Simulation summary

orthorhombic MgSc₂Te₄ (space group Ama2, #40) / sX-LDA / computed energy gap 1.91 eV
SnMo3Se6Te2 (space group P3m1), at 4.5 GPa / r²SCAN+rVV10 / computed energy gap 0.00 eV
trigonal HfTaSe₄ (space group P3̄m1, #164), +1.5% biaxial strain in the (0001) plane / HSE06+D3(BJ) / computed energy gap 0.00 eV
Nb2Ru3Sn2 (space group R3m) / r²SCAN / computed energy gap 0.27 eV